1. Y2TeS2 (space group Immm), carriers: holes: a model fitted to full electron-phonon transport (PBEsol, on bands fitted to HSE06's, with spin-orbit coupling) best power factor with holes, as a mean over directions, by a model fitted to full matrix elements 3.7 μW/(cm K²)
2. Sc2TiO5 (space group Cmcm), carriers: holes: a model fitted to full electron-phonon transport (PBEsol, on bands fitted to HSE06's) best power factor with holes, as a mean over directions, by a model fitted to full matrix elements 7.4 μW/(cm K²)
3. K2Ge2O3 (space group R-3m), carriers: both: a model fitted to full electron-phonon transport (PBEsol, on bands fitted to HSE06's) best power factor with holes, as a mean over directions, by a model fitted to full matrix elements 2.8 μW/(cm K²)
4. HgCd2BeTe4 (space group I-42m): a model fitted to full electron-phonon transport (PBEsol, on bands fitted to HSE06's, with spin-orbit coupling) best power factor with holes, as a mean over directions, by a model fitted to full matrix elements 15 μW/(cm K²)
5. MgZn3Se4 (space group I-42m), carriers: holes: a model fitted to full electron-phonon transport (PBEsol, on bands fitted to HSE06's, with spin-orbit coupling) best power factor with holes, as a mean over directions, by a model fitted to full matrix elements 8.6 μW/(cm K²)
6. LiAl3SnSb2 (space group Imm2, No. 44), carriers: holes: a model fitted to full electron-phonon transport (PBEsol, on bands fitted to HSE06's, with spin-orbit coupling) best power factor with holes, as a mean over directions, by a model fitted to full matrix elements 28 μW/(cm K²)
7. Rb3KAu3Br (space group R-3m, No. 166), carriers: holes: a model fitted to full electron-phonon transport (PBEsol, on bands fitted to HSE06's) best power factor with holes, as a mean over directions, by a model fitted to full matrix elements 2.9 μW/(cm K²)
8. Ag2HgSiSe3S (space group Cm, No. 8): a model fitted to full electron-phonon transport (PBEsol, on bands fitted to HSE06's, with spin-orbit coupling) best power factor with holes, as a mean over directions, by a model fitted to full matrix elements 6.1 μW/(cm K²)